Calculated properties

r²SCAN (VASP, relaxed, spin orbit: False) run on Ga hopping along Ge(for Si³⁺)-O-Si⁴⁺ at a Si(110)/SiO2 interface, model A (across 1: Si-O-Si 125°) at -1.2% strain finished: energy change in the hop = 1.27 eV, migration barrier = 1.48 eV
PET-MAD (a learned potential) run on Ir Σ27(115) with P_i at GB site 1 and Si_i at GB site 2 finished: segregation energy per defect = -1.40 eV, boundary energy = 0.318 J/m², excess volume = 0.823 Å
PET-MAD (a learned potential, unrelaxed) run on sample 1 of the Si0.5Ge0.5/amorphous Ti0.50(Si,Ge)0.50 junction with Si replaced by Ga at site 1 of plane 1 (neighbour shell of 1 Ti, 1 Ge and 3 Si) finished: segregation energy from the bulk = -0.0733 eV
r²SCAN (CP2K, on a learned potential's structure) run on variant 2 of the Ru (21-30) GB finished: specific resistance = 1.036 fΩ m²
MP2 (PySCF) run on SiO leaving H3Si-OSiF finished: barrier = 1.764 eV, reaction energy = 1.601 eV
LDA (SIESTA, on a learned potential's structure, single-ζ) run on Ir Σ27(115) with P_i at GB site 1 and H_i at GB site 3 finished: specific resistance = 0.6003 fΩ m²
OrbMol (a learned potential, on PBE0 structures) run on insertion reaction SiF(NH2) + H3CH2Si–Cl → H3CH2Si–SiF(NH2)–Cl finished: binding energy of the complex = 11.25 kJ/mol, insertion barrier = 65.87 kJ/mol, reaction energy = -114.53 kJ/mol
PET-MAD (a learned potential) run on oxygen on a monolayer of Ru on Pt(111), after 14 L of O2 at 400 K finished: adsorption energy of the last O atoms = -2.50 eV, mean O adsorption energy = -3.53 eV
PET-MAD (a learned potential) run on O2 on Pd(111) with 3/8 ML of preadsorbed O next to the pair finished: O2 dissociation barrier = 0.00 eV, O2 dissociative adsorption energy = -1.79 eV
PET-MAD (a learned potential) run on Cu Σ5(310) grain boundary with B at interstitial site 1 finished: segregation energy per defect = -1.40 eV, boundary energy = -0.167 J/m², excess volume = 0.473 Å
the mean of r²SCAN and BEEF-vdW run on O/Pd(1 ML)/Au(111) (30 L O2 dosed at 400 K) finished: adsorption energy of the last O atoms = -1.25 eV, mean O adsorption energy = -1.32 eV
PET-MAD (a learned potential, unrelaxed) run on P for Si in plane 3 (site 1, with 4 Si as neighbours) at a contact of amorphous Ti0.50Si0.50 on Si, sample 22 finished: segregation energy from the bulk = -0.215 eV
PET-MAD (a learned potential) run on O hop through the O-Si(IV)-O unit in amorphous SiO2 (structure D, site 40, ∠Si-O-Si = 123° and 128°) finished: energy change in the hop = 1.41 eV, migration barrier = 2.50 eV
PET-MAD (a learned potential, grain ang: 16) run on Σ13(134) grain boundary in copper with one carbon atom occupying interstice 1 and another replacing the host atom at the compressed site finished: segregation energy per defect = -1.09 eV, boundary energy = -0.158 J/m², excess volume = 0.520 Å
DFT-HSE06 run on Si hopping along Si⁰-Si²⁺-NH(for O) at a Si(001)/SiO2 interface, model A (entry 19: Si-Si 2.35 Å, Si-O-Si 139°) finished: formation energy relative to the atom in crystalline Si = 4.04 eV, energy change in the hop = -0.675 eV, migration barrier = 1.16 eV
a tunnelling model on r²SCAN (VASP, relaxed, force limit: 0.01, k points: 4) run on B_Si at the a-Ti0.50Si0.50/Si contact (plane 3, site 4, 4 Si neighbours, sample 14) finished: log10 of the contact resistivity in Ω cm² = -9.14
PET-MAD (a learned potential, grain ang: 18, relaxed ang: 12) run on a Σ5 twist (100) grain boundary in Mo, second form finished: boundary energy = 2.27 J/m², excess volume = 0.270 Å
PET-MAD (a learned potential) run on Σ17(410) Cu grain boundary co-doped with S (interstitial, site 1) and O (substitutional, tight site) finished: segregation energy per defect = -1.02 eV, boundary energy = -0.281 J/m², excess volume = 1.41 Å
PET-MAD (a learned potential) run on Σ13(510) tungsten grain boundary with Si substituted at the spacious site and one B atom in interstitial void 1 finished: segregation energy per defect = -1.64 eV, excess volume = 1.04 Å
the mean of r²SCAN and BEEF-vdW run on O/Pt(1 ML)/Ir/Os(0001) (ε = +2.7%) finished: O adsorption energy at 1/4 ML = -0.784 eV, O adsorption energy from 1/4 to 1/2 ML = -0.451 eV, O adsorption energy from 1/2 to 1 ML = 0.661 eV, upright O vibration at 1/4 ML = 434 cm⁻¹, energy of swapping the top two layers under oxygen = 0.094 eV/atom
PET-MAD (a learned potential) run on O/Ir(1 ML)/W/Ru(0001) (ε = +2.5%) finished: O adsorption energy at 1/4 ML = -2.26 eV, O adsorption energy from 1/4 to 1/2 ML = -1.82 eV, O adsorption energy from 1/2 to 1 ML = -0.767 eV, upright O vibration at 1/4 ML = 467 cm⁻¹
r²SCAN (CP2K, relaxed) run on Si⁰–Si²⁺–O diffusion pathway for beryllium at the interface between (001) silicon and SiO2 (model A, entry 30: Si–Si = 2.39 Å, Si–O–Si = 141°) finished: energy change in the hop = -1.76 eV, migration barrier = 0.199 eV
PET-MAD (a learned potential) run on Mo Σ3(111) with C_i at each of GB sites 2 and 3 finished: segregation energy per defect = -0.932 eV, boundary energy = 0.0654 J/m², excess volume = 0.727 Å
PET-MAD (a learned potential) run on oxygen on a monolayer of Re on Ru on Pt(111) finished: O adsorption energy at 1/4 ML = -4.60 eV, O adsorption energy from 1/4 to 1/2 ML = -4.52 eV, O adsorption energy from 1/2 to 1 ML = -3.83 eV, upright O vibration at 1/4 ML = 529 cm⁻¹
PET-MAD (a learned potential) run on Si hopping along O-Ge(for Si⁴⁺)-O in amorphous SiO2, model E (around 32: Si-O-Si 120° and 133°) at +1.5% strain finished: energy change in the hop = -1.01 eV, migration barrier = 0.615 eV
OrbMol (a learned potential, on PBE0 structures) run on pathway for AlF insertion into the H3Si-OH bond finished: binding energy of the complex = 30.17 kJ/mol, insertion barrier = 64.54 kJ/mol, reaction energy = -100.86 kJ/mol
PET-MAD (a learned potential) run on a Σ5(210) grain boundary in Cu with S for its roomy atom, in a 2-fold cell finished: segregation energy per defect = -0.904 eV, boundary energy = 0.464 J/m², excess volume = 0.807 Å
r²SCAN (CP2K, relaxed) run on H hopping along O-Si⁴⁺-O at a thick Si(001)/SiO2 interface, model D (around 16: Si-O-Si 131° and 139°) with charge +1 finished: formation energy relative to the atom in crystalline Si and a host with the same charge = -1.15 eV, migration barrier = 1.01 eV
HSE06 with spin–orbit coupling run on phosphorus impurity occupying silicon site 4, surrounded by 6 Ni, in an amorphous Ni0.50Si0.50 contact layer on silicon (sample 2) finished: segregation energy from the bulk = -0.344 eV, shift of the electron barrier = -0.0388 eV
PET-MAD (a learned potential) run on Ge jump along Si(0)–Si(III)–O in Si(001)/SiO2 interface model A (entry 25, d(Si–Si) = 2.34 Å, ∠Si–O–Si = 140°) finished: energy change in the hop = -0.266 eV, migration barrier = 1.38 eV
PET-MAD (a learned potential) run on oxygen on a monolayer of Zn on Ir(111) finished: O adsorption energy at 1/4 ML = -3.30 eV, O adsorption energy from 1/4 to 1/2 ML = -2.88 eV, O adsorption energy from 1/2 to 1 ML = -0.455 eV, upright O vibration at 1/4 ML = 406 cm⁻¹
PET-MAD (a learned potential) run on O/V/Mo/V(110) at +0.5% strain finished: O adsorption energy at 1/4 ML = -6.23 eV, O adsorption energy from 1/4 to 1/2 ML = -5.80 eV, O adsorption energy from 1/2 to 1 ML = -4.82 eV, upright O vibration at 1/4 ML = 519 cm⁻¹